amorphous SiO2 surface with OH at an areal density of 4.1 nm⁻², C atom (in C2H5Ga; bonded to 2 H, C and Ga) of the adsorbed product of the step O-H* + O-GaEt2* → (O)2GaEt* + C2H6 (earlier: GaEt3 binds at O-H and loses Et as C2H6), adsorbed at a surface density of 0.69 × 10¹⁴ per cm²; r2SCAN ΔSCF on r2SCAN+rVV10 geometries (remark: its lab check passed, but had no case like this; one small patch, and a learned potential made the glass; the surface is metastable, as it has a lower form; the product may have lower forms); C 1s XPS binding energy referred to the vacuum level of the surface before adsorption and calibrated to a single measured peak: 290.50 eV